Calculations on Mg2SnS4 [Pnma] with r2SCAN meta-GGA yield a one-dimensional rms displacement of Mg atoms at 0 K of 0.062 Å, a one-dimensional rms displacement of Sn atoms at 0 K of 0.038 Å and a one-dimensional rms displacement of S atoms at 0 K of 0.053 Å.

With r2SCAN+rVV10, we obtain for monoclinic VSe4 (vanadium selenide) [C2/c, No. 15] a one-dimensional rms displacement of V atoms at 0 K of 0.043 Å and a one-dimensional rms displacement of Se atoms at 0 K of 0.047 Å.

With r2SCAN+rVV10, we obtain for Ba4SnTe5 [I4] a one-dimensional rms displacement of Ba atoms at 0 K of 0.042 Å, a one-dimensional rms displacement of Sn atoms at 0 K of 0.053 Å and a one-dimensional rms displacement of Te atoms at 0 K of 0.044 Å.

With r2SCAN meta-GGA, we obtain for rhombohedral MoTeO6 [R-3, No. 148] a one-dimensional rms displacement of Mo atoms at 0 K of 0.030 Å, a one-dimensional rms displacement of Te atoms at 0 K of 0.028 Å and a one-dimensional rms displacement of O atoms at 0 K of 0.056 Å.

Calculations on trigonal NaTlNiF6 (sodium thallium nickel fluoride) [P-31c, No. 163] with r2SCAN+U yield a one-dimensional rms displacement of Na atoms at 0 K of 0.066 Å, a one-dimensional rms displacement of Tl atoms at 0 K of 0.037 Å, a one-dimensional rms displacement of Ni atoms at 0 K of 0.044 Å and a one-dimensional rms displacement of F atoms at 0 K of 0.066 Å.

With r2SCAN meta-GGA, we obtain for BeP2O6 [P21/c] a one-dimensional rms displacement of Be atoms at 0 K of 0.060 Å, a one-dimensional rms displacement of P atoms at 0 K of 0.041 Å and a one-dimensional rms displacement of O atoms at 0 K of 0.060 Å.

Calculations on cubic HfRuTe (hafnium ruthenium telluride) [F-43m, No. 216] with r2SCAN meta-GGA yield a one-dimensional rms displacement of Hf atoms at 0 K of 0.029 Å, a one-dimensional rms displacement of Ru atoms at 0 K of 0.032 Å and a one-dimensional rms displacement of Te atoms at 0 K of 0.031 Å.

Calculations on triclinic MgSO4·5H2O [P-1, No. 2] with r2SCAN+rVV10 yield a one-dimensional rms displacement of Mg atoms at 0 K of 0.056 Å, a one-dimensional rms displacement of H atoms at 0 K of 0.145 Å, a one-dimensional rms displacement of S atoms at 0 K of 0.045 Å and a one-dimensional rms displacement of O atoms at 0 K of 0.071 Å.

With r2SCAN meta-GGA, we obtain for ScVO4 [Cmcm] a one-dimensional rms displacement of Sc atoms at 0 K of 0.044 Å, a one-dimensional rms displacement of V atoms at 0 K of 0.038 Å and a one-dimensional rms displacement of O atoms at 0 K of 0.059 Å.

With r2SCAN+rVV10, we obtain for rhombohedral GaSiSe [R-3m, No. 166] a one-dimensional rms displacement of Ga atoms at 0 K of 0.044 Å, a one-dimensional rms displacement of Si atoms at 0 K of 0.049 Å and a one-dimensional rms displacement of Se atoms at 0 K of 0.043 Å.

Calculations on PbS2 [I4/mcm] with r2SCAN meta-GGA yield a one-dimensional rms displacement of Pb atoms at 0 K of 0.044 Å and a one-dimensional rms displacement of S atoms at 0 K of 0.059 Å.

Calculations on tetragonal Ag2ZnSnTe4 (silver zinc tin telluride) [I-4, No. 82] with r2SCAN+rVV10 yield a one-dimensional rms displacement of Ag atoms at 0 K of 0.054 Å, a one-dimensional rms displacement of Zn atoms at 0 K of 0.052 Å, a one-dimensional rms displacement of Sn atoms at 0 K of 0.041 Å and a one-dimensional rms displacement of Te atoms at 0 K of 0.043 Å.

With r2SCAN+rVV10, we obtain for C8H14O12Sr2 [P21/c] a one-dimensional rms displacement of Sr atoms at 0 K of 0.043 Å, a one-dimensional rms displacement of H atoms at 0 K of 0.139 Å, a one-dimensional rms displacement of C atoms at 0 K of 0.057 Å and a one-dimensional rms displacement of O atoms at 0 K of 0.072 Å.

Calculations on cubic Ba2CrSbO6 [Fm-3m, No. 225] with r2SCAN+U yield a one-dimensional rms displacement of Ba atoms at 0 K of 0.033 Å, a one-dimensional rms displacement of Cr atoms at 0 K of 0.036 Å, a one-dimensional rms displacement of Sb atoms at 0 K of 0.027 Å and a one-dimensional rms displacement of O atoms at 0 K of 0.057 Å.

Calculations on rhombohedral perovskite cesium germanium tribromide with r2SCAN+rVV10 yield a one-dimensional rms displacement of Cs atoms at 0 K of 0.059 Å, a one-dimensional rms displacement of Ge atoms at 0 K of 0.049 Å and a one-dimensional rms displacement of Br atoms at 0 K of 0.061 Å.

With r2SCAN meta-GGA, we obtain for monoclinic Ca2InVO6 (calcium indium vanadium oxide) [P21/c, No. 14] a one-dimensional rms displacement of Ca atoms at 0 K of 0.050 Å, a one-dimensional rms displacement of In atoms at 0 K of 0.032 Å, a one-dimensional rms displacement of V atoms at 0 K of 0.039 Å and a one-dimensional rms displacement of O atoms at 0 K of 0.058 Å.

With r2SCAN+rVV10, we obtain for β-tungsten hexachloride a one-dimensional rms displacement of W atoms at 0 K of 0.038 Å and a one-dimensional rms displacement of Cl atoms at 0 K of 0.064 Å.

With r2SCAN meta-GGA, we obtain for orthorhombic Sm2SiO4Te [Pbcm, No. 57] a one-dimensional rms displacement of Sm atoms at 0 K of 0.033 Å, a one-dimensional rms displacement of Si atoms at 0 K of 0.040 Å, a one-dimensional rms displacement of O atoms at 0 K of 0.055 Å and a one-dimensional rms displacement of Te atoms at 0 K of 0.037 Å.

With r2SCAN+rVV10, we obtain for tetragonal Ba2Ca2Sb2O [I4/mmm, No. 139] a one-dimensional rms displacement of Ba atoms at 0 K of 0.040 Å, a one-dimensional rms displacement of Ca atoms at 0 K of 0.052 Å, a one-dimensional rms displacement of Sb atoms at 0 K of 0.039 Å and a one-dimensional rms displacement of O atoms at 0 K of 0.066 Å.

With r2SCAN meta-GGA, we obtain for NaCaAsO4 [Pnma] a one-dimensional rms displacement of Na atoms at 0 K of 0.066 Å, a one-dimensional rms displacement of Ca atoms at 0 K of 0.047 Å, a one-dimensional rms displacement of As atoms at 0 K of 0.037 Å and a one-dimensional rms displacement of O atoms at 0 K of 0.060 Å.

Calculations on orthorhombic La2AgGaS5 (lanthanum silver gallium sulfide) [Cmc21, No. 36] with r2SCAN meta-GGA yield a one-dimensional rms displacement of Ag atoms at 0 K of 0.053 Å, a one-dimensional rms displacement of La atoms at 0 K of 0.038 Å, a one-dimensional rms displacement of Ga atoms at 0 K of 0.044 Å and a one-dimensional rms displacement of S atoms at 0 K of 0.053 Å.

Calculations on Cu2O3 [Ia-3] with r2SCAN meta-GGA yield a one-dimensional rms displacement of Cu atoms at 0 K of 0.039 Å and a one-dimensional rms displacement of O atoms at 0 K of 0.057 Å.

With r2SCAN meta-GGA, we obtain for Tl2TiO3 [Pnma] a one-dimensional rms displacement of Tl atoms at 0 K of 0.042 Å, a one-dimensional rms displacement of Ti atoms at 0 K of 0.041 Å and a one-dimensional rms displacement of O atoms at 0 K of 0.066 Å.

With r2SCAN meta-GGA, we obtain for tetragonal intermetallic MoNi4 [I4/m, No. 87] a one-dimensional rms displacement of Mo atoms at 0 K of 0.032 Å and a one-dimensional rms displacement of Ni atoms at 0 K of 0.039 Å.